TASK run on chalcopyrite CuBS₂ finished: median energy of optical excitations = 6.873 eV
TASK run on AgAuO2 (P2/m), 1 + 1 superlattice finished: median energy of optical excitations = 1.986 eV
HSE06+BSE run on CsRbC2N2 (Pc), 2 + 2 superlattice finished: median energy of optical excitations = 9.779 eV
HSE06+BSE run on indium(II) sulfide (InS) (Pnnm) finished: median energy of optical excitations = 4.165 eV
HSE06 run on BaPbTi2O6 (P4mm), 2 + 2 superlattice finished: median energy of optical excitations = 7.999 eV
HSE06+D3(BJ) run on AuO (C2/m) finished: median energy of optical excitations = 3.269 eV
revM06 run on CaBi₂O₄ (C2/m) finished: median energy of optical excitations = 8.896 eV
TPSS run on CsLaCdS₃ (Cmcm) finished: median energy of optical excitations = 5.938 eV
mBJ run on ordered Mg₀.₇₅Zn₀.₂₅Se₀.₅S₀.₅ (Cmm2), superlattice with 1/1 periodicity finished: median energy of optical excitations = 7.673 eV
PBEsol0 run on HfGeO4 (I41/a) finished: median energy of optical excitations = 12.33 eV
MGGAC run on ordered Sn₀.₅Si₀.₅O₂ (I4₁/a) finished: median energy of optical excitations = 11.82 eV
rSCAN run on RbKO2 (Aem2), 1 + 1 superlattice finished: median energy of optical excitations = 10.06 eV
HSE06 run on ordered Zn₀.₅Cd₀.₅S₀.₅Se₀.₂₅Te₀.₂₅ (C2), superlattice with 1/1 periodicity finished: median energy of optical excitations = 6.346 eV
N12 run on Cu₂GeTeSe₂ (Cmc2₁) finished: median energy of optical excitations = 2.320 eV
r2SCAN run on chalcopyrite copper aluminum sulfide finished: median energy of optical excitations = 6.855 eV
PBEsol run on Mg2SnGeO6 (Amm2), 2 + 2 superlattice finished: median energy of optical excitations = 9.143 eV
evGW@r2SCAN run on ordered Sc₀.₅In₀.₅N (P-42₁m), superlattice with 2/2 periodicity finished: median energy of optical excitations = 6.798 eV
evGW0@r2SCAN run on Al2SeSBrCl (Pm), 1 + 1 superlattice finished: median energy of optical excitations = 9.710 eV
HSE06 run on tetragonal potassium niobium oxide finished: median energy of optical excitations = 8.697 eV
r2SCAN run on Zr2HfGeO8 (P-1), 2 + 2 superlattice finished: median energy of optical excitations = 9.084 eV
PBEsol run on ordered Sn₀.₅Ge₀.₅Se₂ (P222₁), superlattice with 4/4 periodicity finished: median energy of optical excitations = 4.224 eV